## MgYZn2In [F222]
MACE-MPA-0 (machine-learned potential) results
formation energy: -0.29 eV/atom